Calculated properties

With GGA-PBEsol, we obtain for CePd₂Al₂In₆ (space group No. 12) a mean distance from Al to its 7 nearest neighbours of 2.848 Å and a mean distance from In to its 7 nearest neighbours of 2.933 Å.
Calculations on ScAlTa₂O₈ (space group No. 1) with r²SCAN yield a mean distance from Al to its 7 nearest neighbours of 2.080 Å.